compound  space group  system  method  remark  result
rhombohedral Sb  R-3m  -  DFT-PBEsol  doubtful  DOS within ~0.2 eV of E$_{F}$ 0.073 states/eV per atom
(100) monoclinic CoGe surface  -  t$_{film}$ = 5.8 Å  DFT-PBEsol  -  DOS within ~0.2 eV of E$_{F}$ 0.880 states/eV per atom
(11$\bar{2}$0) Li$_{2}$Zn surface  R3m, rhombohedral  t$_{film}$ = 10.0 Å  PBE+D4  -  DOS within ~0.2 eV of E$_{F}$ 0.364 states/eV per atom
(100) epsilon-Cu$_{3}$Sn surface  Pmmn, orthorhombic  t$_{film}$ = 6.3 Å  PBE+D3  -  DOS within ~0.2 eV of E$_{F}$ 0.368 states/eV per atom
Hf4Al2CN  P-3m1  -  DFT-PBE  -  DOS within ~0.2 eV of E$_{F}$ 0.358 states/eV per atom
Nb$_{3}$Au$_{2}$  -  thin (001)-oriented layer, approximately 8 Å thick, with Zn on the outermost Au sites  PW91  -  DOS within ~0.2 eV of E$_{F}$ 1.003 states/eV per atom
MoNi  P4/mmm, tetragonal  -  rSCAN  -  DOS within ~0.2 eV of E$_{F}$ 0.998 states/eV per atom; mean magnitude of the group velocity on the Fermi surface 4.082 10⁵ m/s
(110) pyrite-type IrO$_{2}$ surface  -  t$_{film}$ = 8.6 Å  DFT-PBEsol  -  DOS within ~0.2 eV of E$_{F}$ 0.661 states/eV per atom